{"compound": "Pt3TeSe5", "space_group": "Cm", "system": "neutral Pt vacancy (next to 6 Se), 27-atom cell, from the pure elements", "method": "optB88-vdW", "remark": "doubtful: it includes the strain energy of another functional's geometry", "E_f [eV]": 1.85}
{"compound": "Li-Ag-Sn compound Li2AgSn", "space_group": "F-43m", "system": "Au_Ag, 1 in 8", "method": "LAK", "mean density of states in a window of roughly ±0.4 eV centred on EF [states/eV per atom]": 0.245}